Simulation summary

compound; case; method; remark; result
bare TiN(100); "O atom (bonded to C, and to Ti of the surface; O-C 1.23 Å, O-surface Ti 2.11 Å) of intact adsorbed Mo(CO)6, coverage 0.86 per nm²"; PBEsol ΔSCF on r2SCAN+rVV10 geometries; its lab check passed, but had no case like this; core-level O 1s binding energy (from the Fermi level, calibrated to one measured line) 531.84 eV
non-crystalline In–Ga–Zn oxide with [In]:[Ga]:[Zn] = 2:1:1; "O atom (bonded to 1 In, 1 Ga and 1 Zn; to 2 In, 1 Ga and 1 Zn without the defect; 2.66 Å from the defect) at an O vacancy (charge 0; the missing O was bonded to 1 In, 1 Ga and 1 Zn; nearest metals Ga at 1.4 Å, In at 1.8 Å, Zn at 2.0 Å, In at 3.6 Å and In at 3.8 Å)"; r2SCAN meta-GGA; "such values missed their lab check; a learned potential made the glass"; "quadrupole coupling C_Q of ¹⁷O 4.38 MHz; field-gradient asymmetry η 0.44"
amorphous In-Zn oxide (In:Zn = 5:1); "O atom (bonded to 3 In; to 3 In and 1 Zn without the defect; 1.63 Å from the defect) at interstitial H (charge -1; as a hydroxyl; nearest metals Zn at 2.5 Å, In at 2.6 Å, In at 2.8 Å, In at 2.9 Å and In at 2.9 Å)"; HSE06 on r2SCAN geometries; "such values missed their lab check; a learned potential made the glass; it may ionize in a larger cell; metals trap two of the electrons, and in HSE06 such forms are almost never as stable as charge +1; includes a lasting rearrangement of the glass"; quadrupole coupling C_Q of ¹⁷O 4.64 MHz
a-In-Zn-O (cation ratio In:Zn = 1:1); "O atom (neighbours Zn at 1.91 Å (which has 4 O), Zn at 1.93 Å (3 O), In at 2.19 Å (5 O), In at 2.41 Å (6 O); 3.43 Å from the defect) at an O vacancy (charge +2; the missing O was bonded to 2 In and 1 Zn; nearest metals In at 2.0 Å, In at 2.1 Å, Zn at 2.8 Å, Zn at 3.3 Å and Zn at 3.5 Å), broadening = 1 eV, energy calibrated to expt. ZnO peak"; r2SCAN with a full core hole; "not checked against measurements; a learned potential made the glass"; "peak cross-section of the O K-edge absorption (1st of 3 peaks) 1.15 Mb; peak cross-section of the O K-edge absorption (2nd of 3 peaks) 0.62 Mb; peak cross-section of the O K-edge absorption (3rd of 3 peaks) 0.39 Mb"